First-principles data

B3LYP-D4/C-PCM with no outer waters predicts that B(OH)₄⁻ (aq) (tetrahedral configuration, multiplicity 1) has a highest ν_harm of 3822 cm⁻¹.
B3LYP-D4/C-PCM with no outer waters predicts that the [Pd(NH₃)₄]2+ cation in aqueous media (S = 0 state in square-planar geometry) has a highest ν_harm of 3551 cm⁻¹.
B3LYP-D4/C-PCM with no outer waters predicts that the [TiF₇]³⁻ trianion in the aqueous phase (pentagonal-bipyramidal environment, total spin 0) has a highest ν_harm of 515 cm⁻¹.
B3LYP-D4/C-PCM with no outer waters predicts that the uncharged aqueous species [Si(C₄H₅O₆)(OH)₃] (tetrahedral, singlet, ligand bound by 1 alcohol O, protonated at alcohol O and carboxyl O ×2; ligand, in any protonation state: L-tartrate) has a highest ν_harm of 3813 cm⁻¹.